Within transition-state theory on PBE0-D3(BJ), the gas-phase reaction Nb(OEt)5 + SiH4 → NbH(OEt)4 + SiH3(OEt) (remark: not checked against measurements; the saddle lies below the separated products; a lower saddle may have been missed) is found to have a common logarithm of the pseudo-unimolecular rate constant in s⁻¹ at 200 °C with the co-reactant at 100 Pa of -0.8, a common logarithm of the pseudo-unimolecular rate constant in s⁻¹ at 300 °C with the co-reactant at 100 Pa of -0.4 and a common logarithm of the pseudo-unimolecular rate constant in s⁻¹ at 400 °C with the co-reactant at 100 Pa of -0.1.